Simulation summary

NiTh2N3 (Immm, no. 71)
functional: r2SCAN meta-GGA
remark: the magnetic order is undecided
net magnetic moment μ: 0.00 μB/atom

calcium carbide (Pnma, no. 62)
functional: HSE06 hybrid DFT
calculated direct band gap: 3.59 eV